| Formula | Functional | Remark | TS Zr···Cl distance (bond cleavage) [Å] | Length of the forming Al-Cl bond in the transition state [Å] | TS imaginary mode frequency with a frozen slab (absolute value) [cm⁻¹] | Transition-state net Bader charge of the adsorbate [e] | Zero-point energy contribution to the forward activation barrier [eV] |
|---|---|---|---|---|---|---|---|
| the reaction Al(CH3)2Cl* + ZrCl4* → Al(CH3)2Cl2* + ZrCl3* on Al-terminated D023-ZrAl3(110) | rev-vdW-DF2 | the saddle is only one stage's, and another may be higher; DFT didn't follow the whole path | 3.28 | 2.31 | 64 | -1.67 | -0.01 |